With r²SCAN, we obtain for Sc3Co8Sn (space group No. 160) a largest atomic moment of 1.76 μB, a magnetisation of 0.77 T, a size of the spin polarisation at Fermi level of 75 % and a lead of parallel spins over the best other order of 50 meV per magnetic atom.